formula	system	functional	remark	shortest bond length Rh-Rh [Å]	longest bond length Rh-Rh [Å]	bond length Rh-P (to the adsorbate) [Å]	bond length Rh-Cl (to the adsorbate) [Å]
clean Rh(111)	surface Rh atom (bonded to 9 Rh, and to P and Cl of the adsorbate; 0.2 Å above the adsorbate-free surface's top heavy atom) beside reacted PCl3 (split into P (on Rh) and 3 × Cl (on Rh)), θ = 1.01 nm⁻²	r2SCAN+rVV10	other products may be lower	2.71	2.79	2.29	2.48